{"formula": "NiCu6", "sg": "C2/m", "case": "(100) surface, 4.1 Å film", "xc": "r²SCAN", "specific surface energy [J/m^2]": 1.76}
{"formula": "rutile titanium(IV) oxide", "sg": "#136", "case": "(001) slab, 4.5 Å film", "xc": "Buckingham (force field)", "specific surface energy [J/m^2]": 2.53, "experiment": "TiO2 (rutile, P42/mnm): mean surface energy 2.2 J/m² (surface enthalpy)"}
{"formula": "TiCuAl", "sg": "P3m1", "case": "(11-20) surface, 6.9 Å film", "xc": "PBE", "specific surface energy [J/m^2]": 1.39}
{"formula": "ZrMoP", "sg": "#189", "case": "(101̄0) slab, 17.9 Å film", "xc": "SevenNet-0 (machine-learned potential)", "specific surface energy [J/m^2]": 1.85}
{"formula": "CoAuIn₂Al₂", "sg": "#166", "case": "(112̄0) slab, 8.4 Å film", "xc": "PBE", "specific surface energy [J/m^2]": 0.97}
{"formula": "ordered Ga₀.₅Al₀.₅Sb", "sg": "#160", "case": "(112̄0) slab, 4.3 Å film", "xc": "PBEsol", "specific surface energy [J/m^2]": 0.50}
{"formula": "CrB-type strontium monosilicide", "case": "(001) slab, 12.2 Å film", "xc": "PBEsol", "remark": "doubtful: it includes the strain energy of another functional's geometry", "specific surface energy [J/m^2]": 0.73}
{"formula": "zinc blende tantalum(IV) carbide", "case": "(110) slab, 6.8 Å film", "xc": "r²SCAN", "specific surface energy [J/m^2]": 2.31, "experiment": "TaC (phase not stated): mean surface energy 1.29 J/m² (1373 K)"}
{"formula": "VSiC₂", "sg": "#156", "case": "(112̄0) slab, 4.7 Å film", "xc": "PET-MAD-S 1.6 (machine-learned potential)", "specific surface energy [J/m^2]": 2.36}
{"formula": "D03-ordered triiron aluminide", "case": "(110) slab, 8.0 Å film", "xc": "r²SCAN", "remark": "doubtful: it includes the strain energy of another functional's geometry", "specific surface energy [J/m^2]": 2.15}
{"formula": "6H-zinc monosulfide", "case": "(101̄0) slab, 4.4 Å film", "xc": "LDA", "remark": "doubtful: it includes the strain energy of another functional's geometry", "specific surface energy [J/m^2]": 1.07}
{"formula": "rhombohedral lanthanum gallium oxide", "case": "(112̄0) slab, 5.6 Å film", "xc": "revPBE+D3(BJ)", "remark": "doubtful: it includes the strain energy of another functional's geometry", "specific surface energy [J/m^2]": 1.33}